Simulation summary

[ωB97X-D3(BJ)] gaseous LuOCl⁺, doublet, cation of: chlorooxolutetium: Lu-O internuclear distance = 1.967 angstrom, Lu-Cl internuclear distance = 2.296 angstrom, Cl–Lu–O angle = 108 °